Computed values

Q: What does hybrid DFT (HSE06) give for the (C_{i}–Sn_{Si}) defect complex in silicon (Si) (minimum-energy configuration at every charge state)?
A: The defect relaxation volume in charge state +1 at EF = E_VBM is 20.4 Å^3, the relaxation volume ΔV_rel of the +1 charge state, Fermi energy at the conduction band edge is 17.6 Å^3, the minimum dE_f/dε over defect orientations for biaxial tensile strain in the (001) plane, q = +1, EF at the VBM is -234 meV/%, the maximum dE_f/dε over defect orientations for biaxial tensile strain in the (001) plane, q = +1, EF at the VBM is -2 meV/%, the strain derivative of the defect formation energy for uniaxial stress along [110] (tensile strain positive), charge state +1, EF at the VBM, minimum over defect orientations is -145 meV/% and the upper limit over orientations of the formation energy vs. tensile strain slope, uniaxial stress along [110], charge +1, Fermi energy at the valence band edge is 60 meV/%.

Task: estimate the DFT (r2SCAN) result for the (V_{Si}–F_{C}) defect complex in 4H-silicon carbide in P63mc (minimum-energy configuration at every charge state) (remark: not checked against measurements).
Answer: defect relaxation volume in charge state -1 at EF = E_VBM 4.3 Å^3, relaxation volume ΔV_rel of the -1 charge state, Fermi energy at the conduction band edge 4.0 Å^3, strain derivative of the defect formation energy, dE_f/dε, for biaxial tension in the (001) plane, q = -1, EF at the VBM -62 meV/%, strain derivative of the defect formation energy for uniaxial stress along [100] (tensile strain positive), charge state -1, EF at the VBM, minimum over defect orientations -26 meV/% and upper limit over orientations of the formation energy vs. tensile strain slope, uniaxial stress along [100], charge -1, Fermi energy at the valence band edge -23 meV/%

Q: What does DD-r2SCAN give for Mg on Hf's site next to a vacancy of O in monoclinic HfO2 in P21/c (in its lowest form at each charge) (remark: not checked against measurements)?
A: The defect relaxation volume in charge state -2 at EF = E_VBM is 1.4 Å^3, the relaxation volume ΔV_rel of the -2 charge state, Fermi energy at the conduction band edge is -1.1 Å^3, the strain derivative of the defect formation energy, dE_f/dε, for biaxial tension in the (001) plane, q = -2, EF at the VBM is -54 meV/% and the strain coefficient of the formation energy for uniaxial stress along [100], tension positive, charge state q = -2, EF = VBM is -93 meV/%.